Computed values

We ran WC on CaCu2Pt3 (space group Cmmm) (remark: doubtful: it includes the strain energy of another functional's geometry) and found that its energy relative to the composition-weighted average of CaCu5 and CaPt5 in their P6/mmm forms is -84.12 meV/atom.